Computed values

| Compound | Symmetry | Method | ΔE$_{f}$ [eV/atom] |
|---|---|---|---|
| orthorhombic Cd2 Se3 Zn1 | Imm2 | HSE06+D3 | -0.7 |
| orthorhombic lanthanum monogermanide | Cmcm | DFT (r2SCAN) | -0.9 |